Calculated properties

Compound	System	Functional	Remark	Initial-state O 1s binding-energy shift (relative to its element's mean in the defect-free film) [eV]	Initial-state O 1s binding-energy shift (relative to the same atom without the defect) [eV]
amorphous In-Ga oxide (In:Ga = 2:1)	O atom (bonded to 4 In; 2.78 Å from the defect) at interstitial H (charge -1; as H on metal; nearest metals Ga at 1.7 Å, In at 1.9 Å, In at 2.9 Å, In at 3.2 Å and Ga at 3.6 Å)	r²SCAN	not checked against measurements; a learned potential made the glass; usually not the lowest form at this charge; without the cell's charged background, about 0.2 eV higher per unit of positive charge; with the core hole its sign may differ	0.46	0.06
amorphous In-Ga-O with In:Ga = 1:2	O atom (bonded to 2 In and 1 Ga; 2.93 Å from the defect) at an O vacancy with two H 3.5 and 4.1 Å away (charge 0; as two H on metals; the missing O was bonded to 1 In and 2 Ga; the metals nearest to the vacant site are Ga at 2.0 Å, In at 2.0 Å, Ga at 2.3 Å, In at 3.0 Å and In at 3.5 Å)	r²SCAN	not checked against measurements; a learned potential made the glass; with the core hole its sign may differ	0.00	-0.27
a-InGaZnO4 (cooling rate 3 K/ps)	O atom (bonded to 1 In, 2 Ga and 1 Zn; 2.49 Å from the defect) at an O vacancy holding one H (charge -1; as H on metal; the missing O was bonded to 1 In, 1 Ga and 2 Zn; nearest metals Zn at 1.3 Å, Ga at 1.9 Å, Zn at 1.9 Å, In at 2.6 Å and Ga at 3.2 Å)	r²SCAN	not checked against measurements; a learned potential made the glass; it may ionize in a larger cell; metals trap two of the electrons, and in HSE06 such forms are almost never as stable as charge +1; without the cell's charged background, about 0.2 eV higher per unit of positive charge; with the core hole its sign may differ	0.12	-0.01
amorphous In-Ga-Zn oxide (In:Ga:Zn = 2:3:1)	O atom (bonded to 2 In, 1 Ga and 1 Zn; 3.10 Å from the defect) at an O vacancy holding one H (charge +1; as H on metal; the missing O was bonded to 2 In and 2 Ga; nearest metals Ga at 1.9 Å, In at 2.3 Å, Ga at 2.5 Å, In at 2.8 Å and Ga at 3.6 Å)	r²SCAN	not checked against measurements; a learned potential made the glass; without the cell's charged background, about 0.2 eV higher per unit of positive charge; with the core hole its sign may differ	-0.40	0.15
amorphous oxide with a metal composition of In:Ga:Zn = 1:4:1	O atom (bonded to 2 In and 1 Ga; 3.76 Å from the defect) at an O vacancy (charge +2; the missing O was bonded to 2 Ga and 1 Zn; nearest metals Ga at 1.9 Å, Zn at 2.1 Å, Ga at 2.6 Å, Ga at 3.4 Å and Ga at 3.4 Å)	r²SCAN	not checked against measurements; a learned potential made the glass; includes a lasting rearrangement of the glass; without the cell's charged background, about 0.2 eV higher per unit of positive charge; with the core hole its sign may differ	0.05	0.14
amorphous Ga-Zn-O with Ga:Zn = 2:1	O atom (bonded to 1 Ga and 3 Zn; 3.76 Å from the defect) at interstitial H (charge -1; as H on metal; nearest metals Ga at 1.5 Å, Ga at 3.3 Å, Zn at 3.3 Å, Ga at 3.3 Å and Ga at 3.4 Å)	r²SCAN	not checked against measurements; a learned potential made the glass; usually not the lowest form at this charge; includes a lasting rearrangement of the glass; without the cell's charged background, about 0.2 eV higher per unit of positive charge; with the core hole its sign may differ	0.03	0.20
amorphous In-Ga-Zn oxide (In:Ga:Zn = 2:1:3)	O atom (bonded to 1 In and 2 Zn; to 2 In and 2 Zn without the defect; 2.50 Å from the defect) at an O vacancy (charge +2; the missing O was bonded to 1 Ga and 3 Zn; nearest metals Zn at 2.3 Å, Zn at 2.4 Å, Zn at 2.6 Å, Ga at 3.0 Å and Zn at 3.4 Å)	r²SCAN	not checked against measurements; a learned potential made the glass; without the cell's charged background, about 0.2 eV higher per unit of positive charge; with the core hole its sign may differ	-0.54	-0.20
amorphous In-Ga-Zn oxide (In:Ga:Zn = 1:3:6)	O atom (of a hydroxyl; neighbours Ga at 1.92 Å (which has 4 O), Zn at 1.98 Å (4 O); H at 0.980 Å; 0.98 Å from the defect) at interstitial H (charge -1; as a hydroxyl; nearest metals Zn at 2.4 Å, Ga at 2.4 Å, Ga at 2.6 Å, Ga at 2.8 Å and Zn at 3.1 Å)	r²SCAN	not checked against measurements; a learned potential made the glass; metals trap two of the electrons, and in HSE06 such forms are almost never as stable as charge +1; without the cell's charged background, about 0.2 eV higher per unit of positive charge; with the core hole its sign may differ	0.78	0.13